First-principles data

Calculations on ordered Sr1.5Ca2.5NiS6 (R32) with PET-OMat-S (machine-learned potential) yield a transverse speed of sound in a polycrystal of 2.729 km/s and an elastic Debye temperature of 322.2 K.